Within LAK on r2SCAN geometries, a Ga atom (neighbours O at 1.80, 1.89 and 1.92 Å; H at 1.59 and 2.01 Å; nearest metal Ga at 2.91 Å; 1.59 Å from the defect) at an O vacancy holding two H (charge 0; as two H on metals; the missing O was bonded to 2 In and 1 Ga; nearest metals Ga at 1.8 Å, In at 2.1 Å, In at 2.5 Å, Ga at 3.0 Å and Zn at 3.0 Å) in In-Ga-Zn oxide (amorphous, 2:3:1 metal atomic ratio) (remark: such values missed their lab check; a learned potential made the glass) is found to have a ⁷¹Ga quadrupolar coupling constant C_Q of 16.5 MHz and a quadrupole asymmetry parameter η of 0.72.
Within r2SCAN with semicore states, a Ga atom (bonded to 5 O at 1.92 to 1.97 Å) in amorphous Ga-Zn oxide (Ga:Zn = 5:1) (defect-free, quenched sample 3) (remark: such values missed their lab check; a learned potential made the glass) is found to have a ⁷¹Ga quadrupolar coupling constant C_Q of 14.2 MHz.
A Ga atom (bonded to 5 O; 2.60 Å from the defect) at interstitial H (charge +1; as a hydroxyl; nearest metals Zn at 2.4 Å, Ga at 2.4 Å, Zn at 2.4 Å, Ga at 2.6 Å and Zn at 3.0 Å) in gallium zinc oxide (amorphous, 1 Ga per 1 Zn) was studied in LAK on r2SCAN geometries (remark: such values missed their lab check; a learned potential made the glass; the sign means little, as η is near 1), where its ⁷¹Ga quadrupolar coupling constant C_Q equals -12.8 MHz.
Within DFT (r2SCAN), a Ga atom (bonded to 4 O; 3.42 Å from the defect) at an O vacancy holding two H (charge 0; as two H on metals; the missing O was bonded to 1 In, 1 Ga and 1 Zn; nearest metals Ga at 1.8 Å, Zn at 1.9 Å, In at 2.2 Å, Ga at 3.2 Å and Ga at 3.5 Å) in In-Ga-Zn oxide (amorphous, 3:2:1 metal atomic ratio) (remark: such values missed their lab check; a learned potential made the glass) is found to have a ⁷¹Ga quadrupolar coupling constant C_Q of 19.5 MHz and a quadrupole asymmetry parameter η of 0.17.
Within LAK on r2SCAN geometries, a Ga atom (bonded to 5 O; to 4 O without the defect; 2.49 Å from the defect) at interstitial H (charge -1; as H on metal; nearest metals Ga at 1.5 Å, Ga at 2.5 Å, Ga at 2.8 Å, Ga at 3.2 Å and Ga at 3.4 Å) in a-Ga2O3 (remark: such values missed their lab check; a learned potential made the glass; usually not the lowest form at this charge; the sign means little, as η is near 1) is found to have a ⁷¹Ga quadrupolar coupling constant C_Q of -20.8 MHz.
A Ga atom (with a share of the trapped electrons; neighbours O at 1.91, 1.95 and 2.05 Å; nearest metal Zn at 2.39 Å; 2.9 Å from the defect) at interstitial H (charge -1; as a hydroxyl; nearest metals Ga at 2.4 Å, Ga at 2.6 Å, Ga at 2.9 Å, Zn at 3.0 Å and Ga at 3.1 Å) in gallium zinc oxide (amorphous, 2 Ga per 1 Zn) was studied in HSE06 on r2SCAN geometries (remark: such values missed their lab check; a learned potential made the glass; metals trap two of the electrons), where its ⁷¹Ga quadrupolar coupling constant C_Q equals -30.0 MHz and its quadrupole asymmetry parameter η equals 0.73.
Within HSE06 on r2SCAN geometries, a Ga atom (with a share of the trapped electrons; neighbours O at 1.87, 1.97 and 2.11 Å; nearest metal In at 2.64 Å; 1.78 Å from the defect) at an O vacancy (charge 0; the missing O was bonded to 2 In and 1 Ga; nearest metals In at 1.6 Å, Ga at 1.8 Å, In at 2.7 Å, Ga at 3.0 Å and Ga at 3.3 Å) in indium gallium oxide (amorphous, 1 In per 2 Ga) (remark: such values missed their lab check; a learned potential made the glass) is found to have a ⁷¹Ga quadrupolar coupling constant C_Q of -35.9 MHz and a quadrupole asymmetry parameter η of 0.35.
A Ga atom (bonded to 4 O; 3.75 Å from the defect) at interstitial H (charge -1; as a hydroxyl; nearest metals Zn at 2.3 Å, Zn at 2.4 Å, Zn at 2.6 Å, Ga at 2.8 Å and Ga at 3.5 Å) in In-Ga-Zn oxide (amorphous, 1:2:1 metal atomic ratio) was studied in DFT (r2SCAN) (remark: such values missed their lab check; a learned potential made the glass; metals trap two of the electrons, and in HSE06 such forms are almost never as stable as charge +1; includes a lasting rearrangement of the glass), where its ⁷¹Ga quadrupolar coupling constant C_Q equals 15.5 MHz and its quadrupole asymmetry parameter η equals 0.50.
Within HSE06 on r2SCAN geometries, a Ga atom (bonded to 4 O; 3.58 Å from the defect) at interstitial H (charge -1; as H on metal; nearest metals Zn at 1.6 Å, Zn at 1.9 Å, Ga at 2.5 Å, Zn at 2.6 Å and Ga at 3.0 Å) in In-Ga-Zn oxide (amorphous, 1:1:2 metal atomic ratio) (remark: such values missed their lab check; a learned potential made the glass; usually not the lowest form at this charge) is found to have a ⁷¹Ga quadrupolar coupling constant C_Q of -17.1 MHz.
Within r2SCAN with semicore states, a Ga atom (bonded to 4 O at 1.83 to 1.86 Å) in amorphous In-Ga oxide (In:Ga = 2:1) (defect-free, quenched sample 7) (remark: such values missed their lab check; a learned potential made the glass) is found to have a ⁷¹Ga quadrupolar coupling constant C_Q of -22.2 MHz.
Within HSE06 on r2SCAN geometries, a Ga atom (bonded to 4 O; 2.87 Å from the defect) at an O vacancy with one H 2.3 Å away (charge -1; as H on metal; the missing O was bonded to 3 In; the metals nearest to the vacant site are In at 1.5 Å, In at 1.9 Å, In at 2.3 Å, In at 3.1 Å and In at 3.5 Å) in amorphous In-Ga-Zn oxide (In:Ga:Zn = 10:1:1) (remark: such values missed their lab check; a learned potential made the glass; it may ionize in a larger cell; metals trap two of the electrons, and in HSE06 such forms are almost never as stable as charge +1) is found to have a ⁷¹Ga quadrupolar coupling constant C_Q of -10.6 MHz.
A Ga atom (bonded to 4 O; 3.65 Å from the defect) at an O vacancy holding one H (charge -1; as H on metal; the missing O was bonded to 2 In and 2 Zn; nearest metals Zn at 1.7 Å, Zn at 2.0 Å, In at 2.3 Å, In at 2.4 Å and Ga at 3.5 Å) in amorphous In-Ga-Zn oxide (In:Ga:Zn = 5:1:3) was studied in HSE06 on r2SCAN geometries (remark: such values missed their lab check; a learned potential made the glass; it may ionize in a larger cell; metals trap two of the electrons, and in HSE06 such forms are almost never as stable as charge +1), where its ⁷¹Ga quadrupolar coupling constant C_Q equals -7.1 MHz.
Within HSE06 on r2SCAN geometries, a Ga atom (with a share of the trapped electrons; neighbours O at 1.86, 1.87 and 2.00 Å; nearest metal In at 2.68 Å; 2.76 Å from the defect) at interstitial H (charge -1; as a hydroxyl; nearest metals Zn at 2.6 Å, In at 2.8 Å, Ga at 2.8 Å, In at 2.8 Å and Zn at 2.9 Å) in In-Ga-Zn oxide (amorphous, 3:1:2 metal atomic ratio) (remark: such values missed their lab check; a learned potential made the glass; it may ionize in a larger cell; metals trap two of the electrons, and in HSE06 such forms are almost never as stable as charge +1; the sign means little, as η is near 1) is found to have a ⁷¹Ga quadrupolar coupling constant C_Q of -21.8 MHz and a quadrupole asymmetry parameter η of 0.98.
A Ga atom (bonded to 5 O; 3.56 Å from the defect) at an O vacancy (charge +2; the missing O was bonded to 3 Ga; nearest metals Ga at 2.1 Å, Ga at 2.5 Å, Ga at 2.8 Å, Ga at 3.1 Å and Ga at 3.2 Å) in indium gallium oxide (amorphous, 1 In per 5 Ga) was studied in DFT (r2SCAN) (remark: such values missed their lab check; a learned potential made the glass), where its ⁷¹Ga quadrupolar coupling constant C_Q equals -23.1 MHz and its quadrupole asymmetry parameter η equals 0.22.
Within LAK on r2SCAN geometries, a Ga atom (bonded to 4 O; 3.24 Å from the defect) at an O vacancy with one H 2.1 Å away (charge -1; as H on metal; the missing O was bonded to 1 In, 1 Ga and 1 Zn; the metals nearest to the vacant site are Zn at 1.5 Å, Ga at 1.6 Å, In at 2.4 Å, Ga at 3.1 Å and Zn at 3.3 Å) in In-Ga-Zn oxide (amorphous, 1:3:2 metal atomic ratio) (remark: such values missed their lab check; a learned potential made the glass; the structure isn't a minimum in HSE06; metals trap two of the electrons, and in HSE06 such forms are almost never as stable as charge +1) is found to have a ⁷¹Ga quadrupolar coupling constant C_Q of -19.8 MHz.
Within HSE06 on r2SCAN geometries, a Ga atom (bonded to 4 O; 3.31 Å from the defect) at an O vacancy (charge +2; the missing O was bonded to 2 In and 1 Ga; nearest metals In at 2.0 Å, Ga at 2.1 Å, Ga at 2.5 Å, In at 2.7 Å and Ga at 3.3 Å) in amorphous InGaZnO4 (cooled at 3 K/ps) (remark: such values missed their lab check; a learned potential made the glass) is found to have a ⁷¹Ga quadrupolar coupling constant C_Q of 12.4 MHz.